Calculated properties

α-cristobalite SiO2 (101) with silanol number α_OH = 4.9 nm⁻² (single silanols), Mo atom (in C4H13MoN2O; bonded to 2 N and O, and to O of the surface) of the adsorbed product of the step O-Mo(NMe2)3* + H2O → O-Mo(NMe2)2(OH)* + HNMe2 (earlier: Mo(NMe2)4 binds at O-H and loses NMe2 as HNMe2), adsorbate coverage of 0.61 per nm² by r²SCAN+rVV10 (remark: not fully relaxed in its magnetic state; the product may have lower forms) → distance from Mo to its nearest bonded N neighbour 1.90 Å, maximum bond distance r_max(Mo–N) 1.91 Å, interatomic distance between bonded Mo and O atoms 2.00 Å, interatomic distance of the Mo-O bond (adsorbate to substrate) 1.92 Å, Δz above the uppermost heavy atom of the adsorbate-free surface 1.1 Å